Compound  System  Method  Remark  BE(O 1s) relative to E_vac of the surface prior to adsorption (single-line experimental calibration) [eV]  O 1s relative binding energy (substrate line set to zero) [eV]
silanol-terminated SiO₂ (α-cristobalite, (101) face) with 4.9 single ≡Si–OH sites per nm²  O atom (in C4H13N2OZr; bonded to H and Zr; accepting an H bond from O) of the adsorbed product of the step O-Zr(NMe2)3* + H2O → O-Zr(NMe2)2(OH)* + HNMe2 (earlier: Zr(NMe2)4 binds at O-H and loses NMe2 as HNMe2), adsorbate coverage of 0.61 per nm²  PBEsol ΔSCF on r2SCAN+rVV10 geometries  its lab check passed, but had no case like this; the product may have lower forms  537.42  -0.53
surface-hydroxylated m-HfO₂(1̄11) (2.3 OH_t and 2.3 OH_br per nm²)  O atom (in C6H18HfN3O3; bonded to C, O and Hf) of the adsorbed product of the step O-Hf(NMe2)3* + O3 → O-Hf(NMe2)2(NMeCH2-OOOH)* (earlier: Hf(NMe2)4 binds at O-H and loses NMe2 as HNMe2), adsorbate coverage of 0.76 per nm²  HSE06 ΔSCF on r2SCAN+rVV10 geometries  its lab check passed, but had no case like this; the product may have lower forms; less sure, as electrons probably drifted into a level that the hole pulls down  538.63  3.43